Simulation summary

formula, symmetry, system, functional, remark, result
unmodified iridium (111), -, "ordered monolayer of the phosphonic acid C12H24F3O3P (R-PO(OH)2 → RPO3H* + ½ H2, R = 12,12,12-trifluorododecyl), 3.14 molecules/nm², 1 per cell", BEEF-vdW on rev-vdW-DF2 geometries, not checked against measurements; a thicker slab probably binds a little more strongly, grafting energy per molecule from the vapour onto the ungrafted surface (favourable when negative) -1.71 eV
reaction AlH(CH3)2* → AlH(CH3)* + CH3* on Al-terminated γ-TiAl(110) precovered with 10.2 CH3 per nm², -, surface cell area 1.37 nm², r²SCAN+rVV10//rev-vdW-DF2, "the same calculation in rev-vdW-DF2 missed its lab check on clean surfaces' barriers; the layer has a lower arrangement that the search missed; the surface itself rearranges; the energy of spin polarization is rev-vdW-DF2's; the layer rearranges into a higher form than its reference, and a lower one may exist; may include a further rebuilding of the surface; the slab's lower magnetic state isn't used", E_TS − E(gas-phase reactant) 2.50 eV
4H-carborundum, #186, "Ta substitutional on C, Ta_C(k) center in the 4H lattice, off-site geometry, q = +2, 1 unpaired electron, ignoring phonon scattering by electrons and holes, average over x, y and z", HSE06 (partly with r²SCAN force constants) + T-matrix and Boltzmann transport, "the same calculation in r2SCAN missed its lab check on dopants that give free carriers; the defect's scattering is probably a little low; leaves out scattering by the defect's spin or reorientation; rough, as it's largely extrapolated to long waves; from a small supercell, whose images affect the defect strongly", lattice thermal conductivity (LTC) with 1 × 10^21 defects/cm^3 at T = 300 K 28.7 W/(m K)
aluminium nitride, -, "defect pair of a C substitutional on N and a Zr substitutional on Al, charge -1, spin 1/2, about Cs symmetry, nucleus: Al with 4 N at 1.84 to 1.90 Å, 3.22 Å from the atom with the most spin, mean of 2 alike", PBEsol on HSE06 geometries, the isotropic part lacks core polarization, isotropic ²⁷Al HFCC 57.4 MHz; ²⁷Al dipolar hyperfine coupling b (A_∥ = a_iso + 2b) 1.73 MHz
"SiO2(101) (α-cristobalite, 4.9 single silanols/nm²)", -, "band of the Si-O stretch of OH bonded to Si (one mode per cell) at the reacting site after the step O-SiMe3* + MgCp2 → O-Mg(C5H5)* + Si(C5H5)Me3 (earlier: SiMe3(NMe2) binds at O-H and loses NMe2 as HNMe2), cell area 1.6 nm²", PBEsol, the product may have lower forms, mean bond distance of the stretching bonds 1.639 angstrom
Mo(NH)(PF3)4* dissociation to Mo(NH)(PF3)3* + PF3* on β-Mo2N(001) (Mo/N termination), -, -, optB88-vdW//rev-vdW-DF2, this method puts whole depositions too far uphill; a bond is so stretched that an adsorbate may be little more than its pieces, ΔE of reaction with adsorbates at infinite separation -0.35 eV
"unsupported (11-20) film of hexagonal (P-3m1) La2O3, 8 cation layers thick", -, "indexed in a 3.9 × 3.9 × 6.1 Å basis, double-sided H2O adsorption, 4 per side per 41 Å² cell", one-shot HSE06 on r²SCAN+rVV10 orbitals and geometries, this method missed its lab check; some molecules are loosely bound and turn easily; sensitive to the arrangement of H; the k-mesh can miss a band edge, IE from the bulk valence band edge (higher-E_vac face) 6.34 eV; bulk-referenced IP of the surface with the lower vacuum energy 6.16 eV
t-phase Hf0.75Zr0.25O2 (space group P42/nmc) with 3.12 cation% Si, -, "stress-free, Hf23Zr8SiO64 SQS supercell, one configuration", LDA, the same calculation in r2SCAN+rVV10 missed its lab check; functionals disagree widely, "mean static relative permittivity at constant strain 41.9; lowest principal low-frequency permittivity at constant strain, electronic plus ionic 21.1; intermediate principal static κ at fixed strain 51.4; largest principal static dielectric constant at fixed strain 53.2"
"Cl migration from CuCl* onto adsorbed Al(CH3CH(CH2)CH3)3, leaving Al(CH3CH(CH2)CH3)3Cl* and Cu*, at the Al/Cu-terminated η2-CuAl(001) surface with axes b < c < a", -, -, harmonic transition-state theory on RPBE//rev-vdW-DF2, "only an estimate, as no saddle converged", "log10 k_b (s⁻¹ per site, unit coverages) at 300 °C -4.2"
m-zirconium oxide, -, "defect pair of an Y substitutional on Zr and an interstitial H atom, lowest-energy structure taken separately for each charge", DD-r²SCAN, the pair may not be bound; not checked against measurements, "relaxation volume for q = -2, E_F at the VBM 15.7 Å^3; relaxation volume of the defect with charge -2, electron chemical potential at the CBM 15.1 Å^3; dΔE_f/dε for (001) in-plane biaxial strain (positive in tension), q = -2, ε_F = 0 at the VBM -181 meV/%; dE^f/dε under [100] uniaxial tension, charge state -2, E_F = E_V -184 meV/%"
baddeleyite-type hafnium dioxide, -, "defect pair of a La substitutional on Hf and an interstitial Li atom, charge +1, spin 1/2, about C1 symmetry, nucleus: La with 7 O at 2.23 to 2.47 Å, part of the defect, 4.44 Å from the atom with the most spin", HSE06, the isotropic part lacks core polarization, A_iso(¹³⁹La) 63.8 MHz; axial component T of the ¹³⁹La A-tensor (A∥ = a_iso + 2T) 20.5 MHz
InGaZnO4 in the amorphous state, -, "In atom (neighbours O at 2.10, 2.20, 2.23, 2.24 and 2.41 Å; H at 1.80 Å; nearest metal Zn at 3.09 Å; 1.8 Å from the defect) at an O vacancy with one H 3.4 Å away (charge -1; as H on metal; the missing O was bonded to 3 In and 1 Ga; the metals nearest to the vacant site are Ga at 1.5 Å, Zn at 1.9 Å, Ga at 2.2 Å, Zn at 3.2 Å and Ga at 3.3 Å)", LAK on r²SCAN geometries, "such values missed their lab check, which had only other elements; a learned potential made the glass; metals trap two of the electrons, and in HSE06 such forms are almost never as stable as charge +1", nuclear quadrupole interaction constant C_Q(¹¹⁵In) -291 MHz; η (EFG) 0.72
reaction Rh(acac)(cod)* → Rh(cyclo[CH2CH2CHCHCH2CHCHCH])(acac)* + H* on Rh(211) precovered with 5.6 CH3 per nm², -, "1.78 nm² cell, acac: acetylacetonate, cod: 1,5-cyclooctadiene", harmonic transition-state theory on rev-vdW-DF2, "this method missed its lab check on clean surfaces' barriers; may be too fast, as any rise to the separated fragments isn't counted", "log10 k_fwd (s⁻¹) at 200 °C 1.8; log10 k_fwd (s⁻¹) at 300 °C 3.6; log10 k_fwd (s⁻¹) at 400 °C 4.9; log10 of the probability of reaction per impinging gas molecule at 300 °C, provided the layer does not block it -7.5"
"SiO2/4H-SiC (polar faces, model 4)", -, C atom (bonded to 1 C at 1.64 Å and 3 Si at 1.90 to 1.94 Å; 1.7 Å from the defect's centre; 1.3 Å into the 4H-SiC from the interface at the Si face (0001) of 4H-SiC) at a regular C-C bond with added F (charge -1; 0.2 Å into the 4H-SiC from the interface at the Si face (0001) of 4H-SiC) in a stack, HSE06 ΔSCF, atoms' shifts narrowly missed their lab check; one small model of the interface; the passivant doesn't stay bonded at the defect, C 1s CLS vs. the same atom with the defect absent -0.46 eV
amorphous In-Ga-Zn-O (In:Ga:Zn = 3:2:1), -, "Ga atom (neighbours O at 1.83, 1.85, 1.85 and 1.88 Å; nearest metal In at 3.28 Å), quenched structure 5, no defects", r²SCAN ΔSCF, not checked against measurements; a learned potential made the glass, ΔBE(Ga 2p) relative to the Ga mean in the defect-free film 0.02 eV
bare Al(111), -, "ordered monolayer of the phosphonic acid C12H24F3O3P (R-PO(OH)2 → RPO3H* + ½ H2, R = 12,12,12-trifluorododecyl), 4.15 molecules per nm², 2 per cell", r²SCAN+rVV10 on rev-vdW-DF2 geometries, this kind of calculation missed its lab check; such changes were mostly too negative; a thicker slab binds a little more weakly, work function shift relative to the uncoated surface -0.39 eV
non-crystalline In-Ga oxide of metal composition In:Ga = 1:5, -, "O atom (bonded to 1 In and 2 Ga; 3.04 Å from the defect) (the higher in coupling of 2 such) at an O vacancy holding one H (charge -1; as H on metal; the missing O was bonded to 1 In and 2 Ga; nearest metals Ga at 1.4 Å, Ga at 1.6 Å, In at 2.4 Å, Ga at 2.8 Å and Ga at 3.4 Å)", LAK on r²SCAN geometries, "such values missed their lab check; a learned potential made the glass; metals trap two of the electrons, and in HSE06 such forms are almost never as stable as charge +1", ¹⁷O quadrupolar coupling constant C_Q 5.65 MHz
non-crystalline In-Zn oxide of metal composition In:Zn = 1:2, -, "Zn atom (neighbours O at 1.93, 2.00 and 2.11 Å; H at 1.59 Å; nearest metal Zn at 2.68 Å; 1.59 Å from the defect) at interstitial H (charge -1; as H on metal; nearest metals Zn at 1.6 Å, Zn at 1.9 Å, In at 2.2 Å, Zn at 3.0 Å and In at 3.4 Å)", HSE06 on r²SCAN geometries, "such values missed their lab check; a learned potential made the glass; usually not the lowest form at this charge; the sign means little, as η is near 1", ⁶⁷Zn NQCC (C_Q) 25.5 MHz; η (EFG) 0.98
"aqueous Ge(OH)3-OGe(OH)3 + H3PO4 reaction (Ge–O cleavage, GeO2 cluster model)", -, "6 additional explicit water molecules, 1 M etchant, associative mechanism", r²SCAN-D4/SMD//B3LYP-D4, this method missed its lab check, "ΔG(separated reactants → reactant complex) at 25 °C 2.2 kJ/mol; ΔG_TS1 relative to the sum of the isolated reactants (Ge–O bond making, T = 25 °C) 32.9 kJ/mol; free energy of intermediate 1 (adduct) at 25 °C with respect to the separated reactants 22.0 kJ/mol; Gibbs free energy of the second intermediate (adduct) relative to the separated reactants at 25 °C 17.5 kJ/mol; relative free energy of the product complex (PC) at 25 °C, with the sum of the isolated reactants set to zero -2.7 kJ/mol"
clean AlSb(110), -, "reaction PH3(g) → PH2* + H* (dissociative adsorption; PH2 goes to the Al atom and H to the Sb atom) at two bonded surface atoms (bare Al and bare Sb), 1.61 nm² cell", transition-state theory on r²SCAN+rVV10, this method missed its lab check on barriers, "log10 r (r in s⁻¹ per free site), from the gas phase at 1 Torr and 400 °C 0.0; log10 r (r in s⁻¹ per free site), from the gas phase at 1 Torr and 550 °C 0.6; log10 r (r in s⁻¹ per free site), from the gas phase at 1 Torr and 700 °C 1.0; log₁₀ of the first-order rate constant for reaction from the adsorbed state, in s⁻¹, at 400 °C 3.4; log₁₀ of the first-order rate constant for reaction from the adsorbed state, in s⁻¹, at 550 °C 5.1; log₁₀ of the first-order rate constant for reaction from the adsorbed state, in s⁻¹, at 700 °C 6.3"
gas-phase oxygen transfer Ir(C2H4)(acac) + N2O → IrO(C2H4)(acac) + N2, -, acac: acetylacetonate, transition-state theory with Eckart tunneling on r²SCAN-D4//ωB97X-D3(BJ), "the same calculation in ωB97M-V missed its lab check on rates; spin-contaminated; needs a change of spin, so may be far slower; strong spin-orbit coupling is left out; a far lower saddle may exist", log10 of the HPL rate coefficient (cm³ molecule⁻¹ s⁻¹) on the singlet PES at 100 °C -9.5; log10 of the HPL rate coefficient (cm³ molecule⁻¹ s⁻¹) on the singlet PES at 200 °C -9.9; log10 of the HPL rate coefficient (cm³ molecule⁻¹ s⁻¹) on the singlet PES at 300 °C -10.4; log10 of the HPL rate coefficient (cm³ molecule⁻¹ s⁻¹) on the singlet PES at 400 °C -10.8
amorphous In-Ga-Zn-O (In:Ga:Zn = 2:1:3), -, "Zn atom (bonded to 4 O; 3.56 Å from the defect) at an O vacancy holding one H (charge +1; as H on metal; the missing O was bonded to 2 In and 1 Ga; nearest metals In at 2.1 Å, In at 2.3 Å, Ga at 2.7 Å, Zn at 3.0 Å and Ga at 3.2 Å)", r2SCAN, "not checked against measurements; a learned potential made the glass; includes a lasting rearrangement of the glass; without the cell's charged background, about 0.2 eV higher per unit of positive charge; with the core hole its sign may differ", "Zn 1s XPS binding energy shift (initial-state approximation) referenced to the mean of all Zn sites in the defect-free film -0.09 eV; Zn 1s BE shift (initial state only, same atom, defective minus pristine) -0.04 eV"
gas-phase dissociation Te(OH)(OtBu) → Te(OH) + OtBu, -, -, r²SCAN-D4//ωB97X-D3(BJ), not checked against measurements, 0 K bond dissociation energy 2.31 eV
amorphous hydrogenated silicon-rich nitride (SiN:H) with 13 atomic percent hydrogen (simulation cell Si52N56H16), -, "reaction Si-H + HCl → Si-Cl + H2 of one molecule with one Si-H bond, at one 1.48 Å bond picked as typical, with the attacked Si bonded to 1 H, 2 N and 1 Si, and the leaving H to 1 Si, at the transition state", r²SCAN+rVV10, the glass is a bond-switching model; the highest of 2 saddles; a higher saddle may lie on the way, Bader charge on the attacked Si atom 1.74 e; net Bader charge on the departing H -0.06 e; q_Bader(Cl of the molecule) -0.73 e; Bader charge on the transferred H atom 0.04 e
α-Al2O3, R-3c, "Hg on Al's site, charge +2, spin 1/2, about C1 symmetry", PBEsol on HSE06 geometries, -, combined contribution of all aluminum atoms to the net spin magnetisation 0.00 electrons; combined contribution of all mercury atoms to the net spin magnetisation 0.18 electrons; combined contribution of all oxygen atoms to the net spin magnetisation 0.82 electrons
amorphous indium gallium zinc oxide (In:Ga:Zn = 1:2:1 in atomic ratio) with interstitial hydrogen, -, site-averaged value, DD-PBE0 + transition-state theory with r²SCAN prefactors, "a learned potential made the glass; not checked against measurements; leaves out hops that are too fast for the theory, which lowers the mean", "log₁₀ Γ (Γ in s⁻¹), minimum-barrier O-to-O proton hop, charge +1, T = 400 °C 7.4"
"a Si dangling bond (backed by one Ge, one O and one Si) near the interface of HfO2/SiO2 on Si0.5Ge0.5(001) strained to Si", -, "0.7 Å into the Si0.5Ge0.5 from interface 1, the upper (001) face of Si0.5Ge0.5 against SiO2, total charge +1, reaction: Si-H + H on an anion → bare Si + H2", r²SCAN + harmonic transition-state theory, "one path at one site in one model; only H's modes are counted, with one too many at the saddle; no tunnelling; the same calculation in HSE06 missed its lab check", "H/D KIE for the forward step at 125 °C 1.8; H/D KIE for the forward step at 400 °C 1.3; k_r,H/k_r,D at 125 °C 1.1; k_r,H/k_r,D at 400 °C 1.2"
Ru(0001) (clean), -, "band of the C-O stretch of CO bonded to W (the lower in wavenumber of 2 such; 2 modes per cell) at the reacting site after the step W(CO)6 → W(CO)5* + CO*, cell area 1.0 nm²", r²SCAN+rVV10, the product may have lower forms, "mean bond distance of the stretching bonds 1.146 angstrom; interatomic force constant along the bond axis, from the Cartesian Hessian 102.1 eV/Å²"
"acetylacetone (enol) adsorbed on Ge(111), with one H on each top Ge atom", -, "intact molecule, surface coverage 0.80 nm^-2", HSE06-D3//r²SCAN+rVV10, not checked against measurements, "energy of adsorption, negative when adsorption is favorable -0.44 eV"
bilayer of WSiGeN4 (N-Si-N-W-N-Ge-N from the bottom) on WSiGeN4 (N-Ge-N-W-N-Si-N from the bottom) sliding from AbBcBbA BaAcAaB to AbBcBbA CbBaBbC stacking, -, "stacking listed bottom to top, anions in uppercase", r²SCAN+rVV10, not checked against measurements, unit-cell parameter frozen at the single-layer value 2.945 angstrom; absolute electrostatic potential step across an isolated WSiGeN4 layer on this lattice 0.501 V; interlayer binding energy (in AbBcBbA BaAcAaB stacking) 30.69 meV/Å²; sliding barrier (out of AbBcBbA BaAcAaB stacking) 50.86 meV per unit cell; sliding barrier per area (out of AbBcBbA BaAcAaB stacking) 6.773 meV/Å²; sliding barrier (out of AbBcBbA CbBaBbC stacking) 0.56 meV per unit cell
amorphous indium gallium tin oxide (In:Ga:Sn = 4:1:1 in atomic ratio) with interstitial hydrogen, -, "sample #6, 155 atoms", HSE06 + transition-state theory with r²SCAN prefactors, "a learned potential made the glass; the activation energy is too high, to judge by measurements on In-Ga-Zn oxides", "activation energy of the defect diffusion coefficient, charge +1, 100–400 °C 1.54 eV; log10 of the diffusion pre-exponential factor D_0 in cm²/s, charge state +1, 100 to 400 °C -0.7"
non-crystalline Ga-Zn oxide of metal composition Ga:Zn = 1:2, -, "O atom (bonded to 1 Ga and 2 Zn; 3.19 Å from the defect) at an O vacancy holding two H (charge +2; as one H on metal and a hydroxyl; the missing O was bonded to 1 Ga and 3 Zn; nearest metals Ga at 1.7 Å, Zn at 2.3 Å, Zn at 2.8 Å, Zn at 3.0 Å and Zn at 3.4 Å)", r2SCAN, "not checked against measurements; a learned potential made the glass; without the cell's charged background, about 0.2 eV higher per unit of positive charge; with the core hole its sign may differ", "O 1s XPS binding energy shift (initial-state approximation) referenced to the mean of all O sites in the defect-free film -0.49 eV; O 1s BE shift (initial state only, same atom, defective minus pristine) 0.13 eV"